Calculations on gaseous ScH(vinyl)2⁺ (doublet, rearranged, cation of: hydridodivinylscandium) with ωB97X-D3(BJ) yield a shortest Sc–H distance of 1.767 Å.